First-principles data

Crystal & Symmetry & Method & Result \\
\hline
In3K3O8Rh & R-3m, #166 & r2SCAN shifted to the HSE06 gap & refractive index perpendicular to the c axis at 589 nm 2.12; n (E ∥ c, λ = 589 nm) 1.88 \\
Ba3P2Se8 & P21/c, #14 & r2SCAN+rVV10 & mean net atomic charge of Ba from Bader analysis 1.49 e; mean net atomic charge of P from Bader analysis 0.52 e; mean net atomic charge of Se from Bader analysis -0.69 e \\